Formula & Space group & Case & Method & Volume per atom [A^3/atom] \\
\hline
La2YRhO6 & #14 & - & r2SCAN+rVV10 & 13 \\
MgNi2Bi & #143 & - & r2SCAN+rVV10 & 17 \\
CaIn2TiO6 & #146 & - & DFT-r2SCAN & 12 \\
La3OsO7 & Cmcm & - & DFT-r2SCAN & 15 \\
BaY2SnSe6 & #11 & - & DFT-r2SCAN & 28 \\
CuFe5O8 & #216 & - & r2SCAN+U & 11 \\
Y2ZnGeO6 & #5 & - & DFT-r2SCAN & 12 \\
AlGe & #166 & - & DFT-r2SCAN & 24 \\
CoGeS4 & #1 & spin-unpolarized & r2SCAN+rVV10 & 18 \\
Cu3MoO6 & #206 & - & DFT-r2SCAN & 11 \\
YScZrO5 & #2 & - & DFT-r2SCAN & 13 \\
Mg2MnH6 & Fm-3m & - & DFT-r2SCAN & 8 \\
Na2Ni2(SO4)3 & #15 & - & r2SCAN+U & 12 \\
Sr2Mn2NCl5 & #113 & - & r2SCANh & 24 \\
ZnIn2Te4 & #121 & - & r2SCAN+rVV10 & 34 \\
MnAlSi & #107 & - & DFT-r2SCAN & 12 \\
LiCuV2O6 & #2 & - & r2SCAN+U & 11 \\
K3LuF6 & #14 & - & r2SCAN0 & 18 \\
Ge2TaSe4 & #143 & - & r2SCAN+rVV10 & 24 \\
Mn4Ir2H11 & P1 & - & DFT-r2SCAN & 8 \\
Ga2Te3 & #9 & - & r2SCANh & 32 \\
In2WO3 & #1 & - & DFT-r2SCAN & 18 \\
ScGaSiO5 & P-1 & - & DFT-r2SCAN & 11 \\
LiHf4As3 & P-31m & - & DFT-r2SCAN & 18 \\
NaLiHgGe & P21/m & - & r2SCAN+rVV10 & 22 \\
PtWSe4 & #149 & - & rev-vdW-DF2 & 21 \\
BaNi2HfO6 & Cm & - & r2SCAN+U & 12 \\
Ga2SbAs3 & P3m1 & - & r2SCAN+rVV10 & 24 \\
ZrAs2O5 & #15 & - & r2SCAN+rVV10 & 13 \\
Cs4SnGe8 & #107 & - & DFT-r2SCAN & 39 \\
CoSbO3 & #4 & - & r2SCAN+U+rVV10 & 12 \\
Zn2Ni2O3(O2) & #166 & - & r2SCAN+U & 10 \\